DFT results

| Compound | Space group | System | Method | Result |
|---|---|---|---|---|
| Ni6Zn5Al | P2/m | (20-1) surface, no spin | r²SCAN | E<sub>surf</sub> 1.68 J/m^2 |
| AgGa3As2Se2 | C2 | - | r²SCAN | shear modulus 29 GPa; tensile modulus 76 GPa |
| Y3RuO6 | R-3 | - | Boltzmann equation in r2SCAN | wave-like tunneling fraction of the lattice thermal conductivity at 300 K from the Boltzmann transport equation with r2SCAN 6.22 %; mean fractional phonon linewidth ⟨Γ/ω⟩ at T = 300 K from r²SCAN 1.7 % |
| copper aluminium ditelluride (CuAlTe<sub>2</sub>) | I-42d | - | r2SCAN+rVV10 | maximum directional lattice thermal conductivity at 300 K from the Boltzmann transport equation with r2SCAN 11.10 W m-1 K-1 |